DFT results

[r2SCAN-D4//ωB97X-D3(BJ)] Al(CH3)2Cl + GeH2 → Al(GeH2Cl)(CH3)2 (insertion, gas phase) (remark: the bond is only partly broken in the product): enthalpy change from reactants to products at 298 K = -127.3 kJ/mol
[ωB97M-V//ωB97X-D3(BJ)] the product complex of the gas-phase ligand exchange Hf(CH3)2F2 + Al(CH3)3 → Hf(CH3)3F + Al(CH3)2F, singlet (remark: not checked against measurements): enthalpy relative to the separated reactants at 298 K = -77.8 kJ/mol
[r2SCAN with HSE06 band edges] GaAl3P4 (P-43m), Au on Ga's site, an ordered alloy: zero-phonon line (ZPL) for electron capture at q = 0 = 1.30 eV, relaxation energy for electron capture in charge state 0 = 0.17 eV, mean phonon energy ħω for electron capture at q = 0 = 40 meV, S (Huang–Rhys, lower bound) for e⁻ capture at q = 0 = 4.2, classical barrier for nonradiative electron capture in the 0 charge state = 1.94 eV, full width at half maximum of the emission band at 300 K for electron capture at charge 0 = 0.24 eV
[r2SCAN+rVV10 on r2SCAN geometries] an extra Tl atom in porous organosilicate glass (SiCOH) with two methyl groups to three Si, mean over cells' lowest sites (remark: not checked against measurements; the glass is a bond-switching model): transition level ε(+1/0) measured from the VBM = 4.40 eV